Computed values

crystal  symmetry  system  experiment  theory  result
Cs₂CuO₂Tl  C2/c, #15  -  -  r2SCAN+U  mass density 5.79 g cm⁻³; E_hull (compound itself excluded from the hull) 42 meV per atom
AgBe2AlTe4  I-4  -  -  r2SCAN+rVV10  mass density 5.30 g cm⁻³; E_hull (compound itself excluded from the hull) 30 meV per atom; cohesive energy 3.49 eV atom⁻¹
TiNbBi2  P4mm  -  -  r2SCAN+D4  mass density 9.37 g cm⁻³; E_hull (compound itself excluded from the hull) -7 meV per atom; electronic DOS g(E_F) 0.35 per eV per atom
chalcopyrite AgGaSe₂  -  -  density = 5.84 g/cm³ (chalcopyrite, X-ray), cohesive energy = 3.651 eV per atom (mass spectrometry)  r2SCAN+rVV10  mass density 5.69 g cm⁻³; E_hull (compound itself excluded from the hull) -28 meV per atom; cohesive energy 3.42 eV atom⁻¹
N₅O₂Sc₇  P-1, #2  -  -  r2SCAN  mass density 4.40 g cm⁻³; E_hull (compound itself excluded from the hull) -3 meV per atom; cohesive energy 6.68 eV atom⁻¹; electronic DOS g(E_F) 0.19 per eV per atom
Sr3SnSe2S2  P4mm  -  -  r2SCAN+rVV10  mass density 4.41 g cm⁻³; cohesive energy 4.55 eV atom⁻¹
Li2Ge3B12  P42/mmc  -  -  r2SCAN  mass density 3.69 g cm⁻³; E_hull (compound itself excluded from the hull) 207 meV per atom; cohesive energy 5.21 eV atom⁻¹
B₁₂Cs₇H₁₂  R-3m, #166  -  -  r2SCAN  mass density 2.24 g cm⁻³; E_hull (compound itself excluded from the hull) 20 meV per atom; cohesive energy 3.79 eV atom⁻¹; electronic DOS g(E_F) 0.17 per eV per atom
Si2B7P7  R3m  -  -  r2SCAN  mass density 2.87 g cm⁻³; E_hull (compound itself excluded from the hull) 122 meV per atom; cohesive energy 5.08 eV atom⁻¹
chalcopyrite CuFeSe₂  -  -  density = 5.45 g/cm³ (eskebornite, X-ray density)  r2SCAN  mass density 5.45 g cm⁻³; E_hull (compound itself excluded from the hull) 29 meV per atom; cohesive energy 3.76 eV atom⁻¹
Zr(SeO3)2  Pa-3  -  Zr(SeO3)2 (phase not stated): density = 4.3 g/cm³  r2SCAN+rVV10  mass density 3.64 g cm⁻³; E_hull (compound itself excluded from the hull) 24 meV per atom; cohesive energy 4.96 eV atom⁻¹
CaNi₂Th₂  P-6m2, #187  -  -  r2SCAN  mass density 7.25 g cm⁻³; E_hull (compound itself excluded from the hull) 158 meV per atom; cohesive energy 4.81 eV atom⁻¹; electronic DOS g(E_F) 1.02 per eV per atom
AgP₃Se₆  C2, #5  -  -  r2SCAN+rVV10  mass density 4.69 g cm⁻³; E_hull (compound itself excluded from the hull) 14 meV per atom; cohesive energy 3.08 eV atom⁻¹
C22H3  P-1  no spin  -  r2SCAN+rVV10  mass density 2.17 g cm⁻³; cohesive energy 7.06 eV atom⁻¹
Rb2GeCl6  Fm-3m  -  -  r2SCAN+rVV10  mass density 3.20 g cm⁻³; E_hull (compound itself excluded from the hull) -52 meV per atom; cohesive energy 3.22 eV atom⁻¹
Al₂GeTe  I-42d, #122  -  -  r2SCAN  mass density 3.96 g cm⁻³; E_hull (compound itself excluded from the hull) -5 meV per atom; cohesive energy 3.60 eV atom⁻¹
Nb2AlB6  P6/mmm  -  -  r2SCAN  mass density 5.68 g cm⁻³; E_hull (compound itself excluded from the hull) 42 meV per atom; cohesive energy 6.45 eV atom⁻¹; electronic DOS g(E_F) 0.28 per eV per atom
ReScW₃  R3m, #160  -  -  r2SCAN  mass density 16.04 g cm⁻³; cohesive energy 7.10 eV atom⁻¹; electronic DOS g(E_F) 0.41 per eV per atom
PbZnF6  R-3  -  -  r2SCAN  mass density 5.81 g cm⁻³; E_hull (compound itself excluded from the hull) -32 meV per atom; cohesive energy 3.49 eV atom⁻¹
LaNaP₄S₁₂Sn₂  P1, #1  non-spin-polarized  -  r2SCAN  mass density 3.23 g cm⁻³; cohesive energy 3.80 eV atom⁻¹
hexagonal Ge₂Sb₂Te₅  -  -  density = 6.35 g/cm³ (trigonal, single crystal, X-ray density)  r2SCAN+D4  mass density 6.17 g cm⁻³; E_hull (compound itself excluded from the hull) 30 meV per atom; electronic DOS g(E_F) 0.05 per eV per atom
Ni₂O₃Zn  P-3m1, #164  -  -  r2SCAN  mass density 6.90 g cm⁻³; E_hull (compound itself excluded from the hull) 45 meV per atom; cohesive energy 4.50 eV atom⁻¹
P₂Se₆Zn₂  R-3, #148  -  -  r2SCAN+rVV10  mass density 4.86 g cm⁻³; E_hull (compound itself excluded from the hull) -14 meV per atom; cohesive energy 3.05 eV atom⁻¹
ZrBeBC  P-3m1  -  -  r2SCAN  mass density 5.24 g cm⁻³; E_hull (compound itself excluded from the hull) 86 meV per atom; cohesive energy 6.50 eV atom⁻¹; electronic DOS g(E_F) 0.25 per eV per atom
Ag3CuO2  R-3m  -  -  r2SCAN+U  mass density 7.00 g cm⁻³; E_hull (compound itself excluded from the hull) 76 meV per atom
Be₂Ge₃O₈  P2/m, #10  -  -  r2SCAN  mass density 5.10 g cm⁻³; cohesive energy 5.38 eV atom⁻¹
Fe₄ScY  F-43m, #216  -  -  r2SCAN  mass density 6.33 g cm⁻³; E_hull (compound itself excluded from the hull) 44 meV per atom; cohesive energy 4.51 eV atom⁻¹; electronic DOS g(E_F) 1.05 per eV per atom
A15 BiNb₃  -  -  -  r2SCAN  mass density 10.56 g cm⁻³; E_hull (compound itself excluded from the hull) -5 meV per atom; cohesive energy 5.44 eV atom⁻¹; electronic DOS g(E_F) 0.31 per eV per atom
BeCoZr  P6₃/mmc, #194  -  -  r2SCAN+rVV10  mass density 6.48 g cm⁻³; E_hull (compound itself excluded from the hull) 153 meV per atom; cohesive energy 5.10 eV atom⁻¹; electronic DOS g(E_F) 0.57 per eV per atom
Ag₄Au₂Pd₄Po₄Te₇  C2/m, #12  -  -  r2SCAN  mass density 9.52 g cm⁻³; E_hull (compound itself excluded from the hull) 93 meV per atom; cohesive energy 2.94 eV atom⁻¹; electronic DOS g(E_F) 0.58 per eV per atom
V2IrC  R-3m  -  -  r2SCAN  mass density 11.13 g cm⁻³; E_hull (compound itself excluded from the hull) 33 meV per atom; cohesive energy 6.62 eV atom⁻¹; electronic DOS g(E_F) 0.75 per eV per atom
Ag₂Br₆Cd₃I₁₂Mg₅  P321, #150  -  -  r2SCAN+rVV10  mass density 5.06 g cm⁻³; cohesive energy 2.65 eV atom⁻¹